Calculated properties

## Hf₃V₂Se₉Te (space group P3m1, No. 156)
PBEsol+DMFT results
largest long-lived d-shell local moment in the paramagnetic state: 1.283 μ_B
highest instantaneous on-site magnetic moment of the d electrons: 2.173 μ_B

## β-W-type Nb₃In, substitutional Ga on the In site (GaIn), 1/8 substitution
GGA-PBEsol results
N(E) within ~0.4 eV of EF: 1.285 states/eV per atom

## B19 VPt (space group Pmma), (001) surface, 9.5 Å film
MEAM (force field) results
surface energy per unit area: 2.36 J m⁻²

## Cu₂TlInS₄ (space group I4̄, No. 82), substitutional Si on the Tl site (SiTl), 1/4 substitution
HSE results
remark: doubtful: it includes the strain energy of another functional's geometry
substitution energy E_sub: -0.08 eV

## Ti2Ge (space group P63/mmc), (10-10) surface, 11.6 Å film
r²SCAN results
work function φ: 4.13 eV

## Sc2Zn2O5 (space group P-3m1), neutral O vacancy (next to 3 Sc and 3 Zn), 36-atom cell
r²SCAN+D3(BJ) results
calculated largest spacing between adjacent energy levels near the Fermi level: 2.111 eV
calculated energy of the lowest unoccupied state relative to the highest occupied state: 2.111 eV

## HfTaSi (001) surface (space group I4/mmm, No. 139), d_slab = 21.7 Å
GGA-PBEsol results
work function φ: 3.34 eV

## Sr2PdNi3Ge4 (space group C222), As substituting for Ge (site 1 of 3), 1 in 12
r²SCAN results
N(E) within ~0.4 eV of EF: 0.549 states/eV per atom

## As₂S₂Se (space group P2₁/c, No. 14), 2D form, 1-layer slab
rMGGAC results
electron affinity χ: 3.28 eV

## NbMo₂Se₆, neutral Nb-on-Mo antisite (NbMo) (site 2 of 2) in a sheet, calculated in a cell of 27 atoms
BEEF-vdW results
remark: doubtful: the moment doesn't fit the electron count, so bands are partly filled on this k-mesh
M_tot per cell: 1.874 μ_B
maximum local spin moment: 0.269 μ_B

## Si₁₁C (space group P3m1, No. 156), substitutional Ge on the C site (GeC), 1/4 substitution
r²SCAN results
substitution energy E_sub: -2.65 eV

## chromium phosphide (CrP) (space group I4₁md, No. 109), (100) slab, d_slab = 9.0 Å
r²SCAN results
remark: doubtful: it includes the strain energy of another functional's geometry
surface energy per unit area: 1.94 J m⁻²

## LaNi₄Zn₂ (space group I4/mmm, No. 139), neutral La monovacancy (VLa), calculated in a cell of 28 atoms
BEEF-vdW results
N(E) within ~0.4 eV of EF: 1.006 states/eV per atom

## Zr₄Ti₇VMo₄ (space group I4mm, No. 107), pair in the close arrangement
HISS results
remark: doubtful: it includes the strain energy of another functional's geometry
defect–defect interaction energy (negative if attractive): 0.410 eV

## AuGaSe₂ (space group P4₂/m, No. 84)
DFT-LDA results
me*: 0.87 m₀

## InBi₃Te₄ (100) surface (space group I4/mmm, No. 139), d_slab = 12.8 Å
HSE results
calculated energy band gap: 0.00 eV